Calculated properties

According to DFT-PBEsol, Zr₃C₂ [#166] has a ΔHf of -0.80 eV/atom.

According to SevenNet-0 (machine-learned potential), Hf₃NbGa₂N₂ [#156] has a B0 of 156 GPa.